Simulation summary

CaIn2F8 [C2/m] by DFT-r2SCAN -> mean Bader basin volume (Ca) 12.0 Å³, mean Bader basin volume (In) 10.4 Å³, mean Bader basin volume (F) 11.8 Å³
MgIrP [P21/c] by DFT-r2SCAN -> reflectance (450 nm) 42 %, reflectance (550 nm) 43 %, reflectance (633 nm) 46 %, reflectance (650 nm) 46 %
NbRu6Al5 [Cmmm] by DFT-r2SCAN (remark: metallic, and in good metals electrons carry most of the heat) -> bulk over shear modulus 1.95, longitudinal sound speed 6.76 km/s, transverse sound speed 3.73 km/s, mean sound speed 4.16 km/s, Debye temperature 517 K, minimum lattice thermal conductivity 1.4 W/(m K)
CuMg14VO16 [Pmmm] by r2SCAN+U -> magnetisation 0.11 T, spin polarisation at Fermi level 28 %